Compound	System	Method	Remark	log10 of the ratio of the uptake rate on bare Si to that on SiOCH at 400 °C	log10 of the ratio of the uptake rate on bare Si to that on SiOCH at 500 °C	log10 of the ratio of the uptake rate on bare Si to that on SiOCH at 600 °C
bare Si(100), with buckled dimers (p(2×2)) versus methylated amorphous SiO2 (a model of SiOCH), with 2.8 Si-CH3 and 1.4 OH per nm²	initial uptake of GeH4 with no inhibitor, precursor supplied at 10 Pa	transition-state theory on rev-vdW-DF2//r2SCAN+rVV10 (no better than guessing on published processes)	this method missed its lab check on sticking probabilities; first steps on ideal surfaces, not a film's selectivity; one patch of a glass that a learned potential made; the slab may have a lower form; this approach missed its lab check on selectivity; uptake on bare Si may be too low	12.3	10.6	8.5